Computed values

Within transition-state theory on r2SCAN+rVV10, one N2 molecule in hydrogenated a-SiCN containing 39 atom % H (Si₃₆N₂₂C₂₈H₅₄ supercell) (single-cell bottleneck, center-to-nearest-atom distance 1.78 Å in the pristine glass, closest approach 2.41 Å between N and H) (remark: not checked against measurements; the glass is a bond-switching model; the top is approximate, as no saddle converged; uncertain by an order of magnitude or more; a real film may be far more permeable) is found to have a log10 of the permeability in mol/(m s Pa) (that cell's, dilute gas, 25 °C) of -17.1, a log10 of the permeability in mol/(m s Pa) (that cell's, dilute gas, 200 °C) of -16.0 and a log10 of the permeability in mol/(m s Pa) (that cell's, dilute gas, 400 °C) of -15.4.
Within transition-state theory on r2SCAN+rVV10, one He atom in HfAl₂O₅ (amorphous) (remark: not checked against measurements; a learned potential made the glass; uncertain by an order of magnitude or more; a real film may be far more permeable) is found to have a log10 of the permeability in mol/(m s Pa) (dilute gas, 25 °C, median over 5 cells) of -41.6, a log10 of the permeability in mol/(m s Pa) (dilute gas, 200 °C, median over 5 cells) of -31.2 and a log10 of the permeability in mol/(m s Pa) (dilute gas, 400 °C, median over 5 cells) of -26.0.